MgScAlTe$_{4}$ (space group I-4) (+0.5% [110] uniaxial strain) was studied in r2SCAN meta-GGA, where its strain energy equals 0.093 meV atom⁻¹ and its σ (uniaxial, tension positive) equals 0.183 GPa. SC16 GaAs (ε$_{biax}$ = +1.6% in the (001) plane) was studied in r2SCANh, where its strain energy equals 4.967 meV atom⁻¹ and its mean in-plane normal stress in the tension-positive convention equals 2.340 GPa. AgCuO$_{2}$ (space group P2$_{1}$/c) (sheared by +3.6% between the [100] and [010] axes) was studied in vdW-DF-cx, where its strain energy equals 1.733 meV atom⁻¹ and its shear stress equals 1.382 GPa. Si5Ge3Sn2 (space group Cm) (+1.5% uniaxial strain along [001], other dimensions held) was studied in DFT (PBEsol), where its strain energy equals 2.304 meV atom⁻¹ and its σ (uniaxial, tension positive) equals 2.191 GPa. anti-CdCl2-type Cs$_{2}$O (ε$_{biax}$ = -1.5% in the (0001) plane) was studied in DFT-LDA, where its strain energy equals 1.793 meV atom⁻¹ and its mean in-plane normal stress in the tension-positive convention equals -0.648 GPa. 36H-SiC (sheared by +4.5% between the [0001] and [11-20] axes) was studied in DFT (PBEsol), where its strain energy equals 10.38 meV atom⁻¹ and its shear stress equals 7.130 GPa. Within PET-MAD-S 1.6 (machine-learned potential), Zr$_{2}$PdSi$_{2}$ (space group Immm) (+2% [010] uniaxial strain) is found to have a strain energy of 3.553 meV atom⁻¹ and a σ (uniaxial, tension positive) of 3.407 GPa. Within r2SCAN meta-GGA, ZrNbW$_{4}$Cr$_{2}$N$_{4}$ (space group I4mm) (+2.4% [001] uniaxial strain) (remark: doubtful) is found to have a strain energy of 8.283 meV atom⁻¹. Within SevenNet-l3i5 (machine-learned potential), Ni3Si4 (space group C2/m) (+2.4% biaxial strain in the (010) plane) is found to have a strain energy of 6.527 meV atom⁻¹ and a mean in-plane normal stress in the tension-positive convention of 3.252 GPa. Within DFT (PBEsol), NaAgBaFeV2O8 (space group P3m1) (+1% biaxial strain in the (0001) plane) is found to have a strain energy of 1.468 meV atom⁻¹ and a mean in-plane normal stress in the tension-positive convention of 2.040 GPa. Within MEAM (force field), CoPd (space group Pmma) (ε$_{biax}$ = -1.5% in the (001) plane) is found to have a strain energy of 11.09 meV atom⁻¹ and a mean in-plane normal stress in the tension-positive convention of -9.479 GPa. Within MACE-MPA-0 (machine-learned potential), Cu3AsSe4 (space group I-42m) (+1.5% biaxial strain in the (110) plane) is found to have a strain energy of 2.342 meV atom⁻¹ and a mean in-plane normal stress in the tension-positive convention of 1.114 GPa. Within PET-MAD-S 1.6 (machine-learned potential), ordered In0.2Ga0.2Al0.6P (space group R3m, No. 160) (+3.6% biaxial strain in the (0001) plane, other dimensions held) is found to have a strain energy of 30.42 meV atom⁻¹ and a mean in-plane normal stress in the tension-positive convention of 5.864 GPa. Within vdW-DF3-opt1, vacancy-ordered double perovskite Cs2PtCl6 (space group Fm-3m) (+0.8% uniaxial strain along [110]) is found to have a strain energy of 0.086 meV atom⁻¹ and a σ (uniaxial, tension positive) of 0.178 GPa. Within DFT (PBEsol), Ba$_{2}$SrI$_{6}$ (space group P-62m) (uniaxial ε_[11-20] = +1.6%, ε$_{⊥}$ = 0) is found to have a strain energy of 1.163 meV atom⁻¹ and a σ (uniaxial, tension positive) of 0.634 GPa. Within PET-OMat-S+D3(BJ) (machine-learned potential), Bi4S3Te3 (space group Cm) (+3% biaxial strain in the (0001) plane) is found to have a strain energy of 10.81 meV atom⁻¹ and a mean in-plane normal stress in the tension-positive convention of 1.916 GPa. Sc$_{4}$RhCo$_{2}$Hg (space group R-3m) (ε$_{biax}$ = -2.4% in the (0001) plane) was studied in r2SCAN meta-GGA (remark: doubtful), where its strain energy equals 12.17 meV atom⁻¹ and its mean in-plane normal stress in the tension-positive convention equals -4.741 GPa. AgInTeS (space group I2$_{1}$2$_{1}$2$_{1}$) (-1% [100] uniaxial strain) was studied in r2SCAN meta-GGA, where its strain energy equals 0.202 meV atom⁻¹ and its σ (uniaxial, tension positive) equals -0.213 GPa. NaTaF$_{6}$ (space group P4$_{2}$/mcm) (sheared by +4.5% between the [001] and [110] axes) was studied in PET-MAD-S 1.6 (machine-learned potential), where its strain energy equals 0.128 meV atom⁻¹ and its shear stress equals 0.090 GPa. Within DFT (PBEsol), TiZnAl (space group P6$_{3}$/mmc) (+2% [1-100] uniaxial strain) is found to have a strain energy of 3.616 meV atom⁻¹ and a σ (uniaxial, tension positive) of 3.769 GPa. A sheet of GeSb2Te4 (+2% uniaxial strain along a shortest lattice vector, other dimensions held) was studied in DFT (PBEsol), where its strain energy equals 2.170 meV atom⁻¹ and its uniaxial membrane stress (negative in compression) equals 1.781 N/m. kyanite (Al$_{2}$SiO$_{5}$) (space group P-1) (-2.4% [100] uniaxial strain) was studied in PET-OMAD-S (machine-learned potential), where its strain energy equals 5.712 meV atom⁻¹ and its σ (uniaxial, tension positive) equals -8.329 GPa. Within DFT (PBEsol), Hg3Zn3Se4Te2 (space group Cm) (+1.6% biaxial strain in the (100) plane, other dimensions held) is found to have a strain energy of 4.607 meV atom⁻¹ and a mean in-plane normal stress in the tension-positive convention of 1.706 GPa. Within EAM (force field), FeNi$_{2}$Au (space group R-3m) (ε$_{biax}$ = -1.5% in the (0001) plane) is found to have a strain energy of 4.214 meV atom⁻¹ and a mean in-plane normal stress in the tension-positive convention of -3.643 GPa.